First-principles data

Crystal  System  Functional  Remark  Relaxation volume (charge 0) [Å³]  Slope of the formation energy with tensile biaxial strain in the (001) plane (charge 0) [meV/%]  Slope of the formation energy with tensile strain under uniaxial stress along [100] (charge 0) [meV/%]
monoclinic hafnium oxide  S-on-O substitution neighboring a S-on-O substitution, in its lowest form at each charge  HSE06 hybrid DFT  not checked against measurements  7.7  -504  -37